{"compound": "zinc manganese selenide (ZnMnSe2)", "space_group": "P3m1", "method": "r2SCAN meta-GGA", "highest mode slope [cm-1/GPa]": 5.7, "highest mode Gruneisen parameter": 1.47, "least Gruneisen parameter of modes from 50 cm-1": -1.9, "bulk modulus [GPa]": 57, "lab value": "Zn0.5Mn0.5Se (alloy): bulk modulus = 55 GPa (ultrasonic)"}
{"compound": "Sr3WO6", "space_group": "Cc", "method": "r2SCAN meta-GGA", "calculated non-polar reference's band gap [eV]": 3.15}